Simulation summary

[HISS] substitutional C on the Si site with added H near the SiO2/Si(001) interface, d_int = 3.8 Å (in Si, from interface #1) (remark: one site in one model; not checked against measurements): passivation reaction energy (negative if exothermic) exchanging atoms with H2 molecules (Fermi level at mid-gap of Si) = 0.24 eV
[HISS] Al_Ga-H complex near the a-SiO2/a-InGaZnO4 interface, 0.3 Å deep in a-InGaZnO4, measured from interface 1 (remark: one site in one model; not checked against measurements): passivation reaction energy (negative if exothermic) exchanging atoms with H2 molecules (Fermi level at mid-gap of amorphous InGaZnO4) = -2.26 eV
[r2SCAN meta-GGA] Al_In-H complex near the a-Al2O3/a-In3GaZn2O8 interface, 0.1 Å deep in a-Al2O3, measured from interface 1 (remark: one site in one model; includes a wider rearrangement of the stack; not checked against measurements): passivation reaction energy (negative if exothermic) exchanging atoms with H2 molecules (Fermi level at mid-gap of amorphous In3GaZn2O8) = -1.78 eV
[HSE06 hybrid DFT] V_O with added H near the a-HfO2/a-InGaZn4O7 interface, 1.8 Å deep in a-InGaZn4O7, measured from interface 1 (remark: one site in one model; a lower structure may be missing; the passivant doesn't stay bonded at the defect; not checked against measurements): passivation reaction energy (negative if exothermic) exchanging atoms with H2 molecules (Fermi level at mid-gap of amorphous InGaZn4O7) = -1.68 eV